[r2SCAN meta-GGA] Bi2O2(SeO4) (Ccce, orthorhombic), absolute temperature 300 K: lattice thermal conductivity = 1.6 W/(m K), isotopically pure lattice thermal conductivity = 1.6 W/(m K), lattice thermal conductivity in 100 nm grains = 1.4 W/(m K), lattice thermal diffusivity = 0.67 mm²/s, isochoric heat capacity = 2.36 MJ/(m³ K), heat capacity weighted anharmonic linewidth percent of frequency = 6.9
[r2SCAN+U] Mn3(AsO4)2 (P2_1/c, monoclinic), absolute temperature 300 K: lattice thermal conductivity = 1.4 W/(m K), isotopically pure lattice thermal conductivity = 1.4 W/(m K), lattice thermal conductivity in 100 nm grains = 1.3 W/(m K), lattice thermal diffusivity = 0.57 mm²/s, isochoric heat capacity = 2.39 MJ/(m³ K), heat capacity weighted anharmonic linewidth percent of frequency = 5.9
[r2SCAN meta-GGA] Sr2CaIrO6 (P21/c), at 300 K: lattice thermal conductivity = 3.0 W/(m K), isotopically pure lattice thermal conductivity = 3.0 W/(m K), lattice thermal conductivity in 100 nm grains = 2.2 W/(m K), lattice thermal diffusivity = 1.2 mm²/s, isochoric heat capacity = 2.43 MJ/(m³ K), heat capacity weighted anharmonic linewidth percent of frequency = 2.7
[r2SCAN meta-GGA] Ag6TeO6 (R-3, rhombohedral), absolute temperature 300 K: lattice thermal conductivity (a) = 1.3 W/(m K), lattice thermal conductivity (b) = 1.3 W/(m K), lattice thermal conductivity (c) = 0.86 W/(m K)
[r2SCAN meta-GGA] K2LiAlH6 (R-3m, rhombohedral), absolute temperature 300 K: lattice thermal conductivity = 4.9 W/(m K), isotopically pure lattice thermal conductivity = 4.9 W/(m K), lattice thermal conductivity in 100 nm grains = 3.2 W/(m K), lattice thermal diffusivity = 2.7 mm²/s, isochoric heat capacity = 1.80 MJ/(m³ K), heat capacity weighted anharmonic linewidth percent of frequency = 2.6
[r2SCAN meta-GGA] NaSr3TaO6 (R-3c, rhombohedral), absolute temperature 300 K: lattice thermal conductivity = 4.2 W/(m K), isotopically pure lattice thermal conductivity = 4.2 W/(m K), lattice thermal conductivity in 100 nm grains = 3.0 W/(m K), lattice thermal diffusivity = 1.8 mm²/s, isochoric heat capacity = 2.38 MJ/(m³ K), heat capacity weighted anharmonic linewidth percent of frequency = 2.4
[r2SCAN meta-GGA] Sc2In4O9 (P-3c1, trigonal), absolute temperature 300 K: lattice thermal conductivity (a) = 10 W/(m K), lattice thermal conductivity (b) = 10 W/(m K), lattice thermal conductivity (c) = 10 W/(m K)
[r2SCAN+rVV10] MgGa2Te4 (P-42m, tetragonal), absolute temperature 300 K: lattice thermal conductivity = 5.7 W/(m K), isotopically pure lattice thermal conductivity = 5.9 W/(m K), lattice thermal conductivity in 100 nm grains = 3.4 W/(m K), lattice thermal diffusivity = 4.6 mm²/s, isochoric heat capacity = 1.24 MJ/(m³ K), heat capacity weighted anharmonic linewidth percent of frequency = 0.80
[r2SCAN+rVV10] SbAs2P (Pm), at 600 K (remark: metallic, and in good metals electrons carry most of the heat; the lattice part leaves out scattering by electrons, so may be too high): lattice thermal conductivity = 2.9 W/(m K), isotopically pure lattice thermal conductivity = 2.9 W/(m K), lattice thermal conductivity in 100 nm grains = 2.4 W/(m K), lattice thermal diffusivity = 1.7 mm²/s, isochoric heat capacity = 1.71 MJ/(m³ K), heat capacity weighted anharmonic linewidth percent of frequency = 2.2
[r2SCAN meta-GGA] La2PtO4 (Cmce, orthorhombic), absolute temperature 600 K: lattice thermal conductivity (a) = 1.5 W/(m K), lattice thermal conductivity (b) = 4.4 W/(m K), lattice thermal conductivity (c) = 4.9 W/(m K)
[r2SCAN+rVV10] GaAlSb2 (P-4m2), at 300 K: lattice thermal conductivity = 42 W/(m K), isotopically pure lattice thermal conductivity = 43 W/(m K), lattice thermal conductivity in 100 nm grains = 9.7 W/(m K), lattice thermal diffusivity = 31 mm²/s, isochoric heat capacity = 1.34 MJ/(m³ K), heat capacity weighted anharmonic linewidth percent of frequency = 0.42
[r2SCAN+U] Mn2(SO4)(OH)2 (C2/c), at 300 K: lattice thermal conductivity (a) = 2.0 W/(m K), lattice thermal conductivity (b) = 2.3 W/(m K), lattice thermal conductivity (c) = 2.1 W/(m K)